Computed values

hybrid DFT (HSE06) run on GeLiS3Sc (space group No. 11) finished: calculated bandgap = 1.84 eV
hybrid DFT (HSE06) run on Li3LaP2 (space group P-3m1) finished: calculated bandgap = 1.02 eV
r2SCAN+rVV10 run on AgBi2GeTe4 (space group No. 10) finished: calculated bandgap = 0.00 eV
hybrid DFT (HSE06) run on Tl3CrSn2Se6 (space group C2/m) finished: calculated bandgap = 0.00 eV
DFT (r2SCAN) run on Li3NpO4 (space group I4/mmm) finished: calculated bandgap = 0.97 eV
DFT (r2SCAN) run on Cs6O7Ti2 (space group No. 14) finished: calculated bandgap = 4.03 eV
hybrid DFT (HSE06) run on BiHf2InPt2 (space group No. 122) finished: calculated bandgap = 1.05 eV
hybrid DFT (HSE06) run on Cl6HgRuTl (space group No. 5) finished: calculated bandgap = 1.62 eV
r2SCAN+rVV10 run on CaCdCl6Cs2 (space group No. 225) finished: calculated bandgap = 4.84 eV
hybrid DFT (HSE06) run on CaCo2Si4O12 (space group C2) finished: calculated bandgap = 2.84 eV
hybrid DFT (HSE06) run on C4H7I2NS2 (space group No. 9) finished: calculated bandgap = 3.19 eV
DFT (r2SCAN) run on AlFeTi (space group No. 63) finished: calculated bandgap = 0.00 eV
hybrid DFT (HSE06) run on Y2MgCrO6 (space group P-1) finished: calculated bandgap = 2.60 eV
r2SCAN+rVV10 run on La6CrGe2Se14 (space group P1) finished: calculated bandgap = 0.51 eV
hybrid DFT (HSE06) run on AuNpO2(TeO3)2 (space group C2/m) finished: calculated bandgap = 1.53 eV
hybrid DFT (HSE06) run on CH5FO4PSc (space group No. 19) finished: calculated bandgap = 7.02 eV
hybrid DFT (HSE06) run on Li4O6RhTi (space group No. 5) finished: calculated bandgap = 1.67 eV
DFT (r2SCAN) run on CuNiScY (space group No. 38) finished: calculated bandgap = 0.00 eV
hybrid DFT (HSE06) run on H3La2O9P3 (space group No. 62) finished: calculated bandgap = 7.29 eV
hybrid DFT (HSE06) run on BiGaO3 (space group No. 14) finished: calculated bandgap = 4.30 eV
hybrid DFT (HSE06) run on SnSiO3 (space group R-3) finished: calculated bandgap = 2.34 eV
hybrid DFT (HSE06) run on O8Pb2Ti3 (space group No. 12) finished: calculated bandgap = 2.81 eV
hybrid DFT (HSE06) run on Fr2I6Pa (space group No. 225) finished: calculated bandgap = 3.21 eV
DFT (r2SCAN) run on AuC2Nb4Sn (space group No. 187) finished: calculated bandgap = 0.00 eV
hybrid DFT (HSE06) run on Cl2FeI2 (space group No. 65) finished: calculated bandgap = 0.00 eV
hybrid DFT (HSE06) run on Cs3O3Ru (space group No. 63) finished: calculated bandgap = 2.35 eV
DFT (r2SCAN) run on FeZn2Zr (space group No. 63) finished: calculated bandgap = 0.00 eV
hybrid DFT (HSE06) run on Ir3K2O9 (space group No. 197) finished: calculated bandgap = 0.00 eV
hybrid DFT (HSE06) run on CsUBr6 (space group R-3m) finished: calculated bandgap = 2.74 eV
hybrid DFT (HSE06) run on C14H8N6O2 (space group No. 14) finished: calculated bandgap = 2.49 eV
hybrid DFT (HSE06) run on SrCd4O5 (space group I4/m) finished: calculated bandgap = 1.64 eV
DFT (r2SCAN) run on AsBaO6Te (space group No. 149) finished: calculated bandgap = 0.00 eV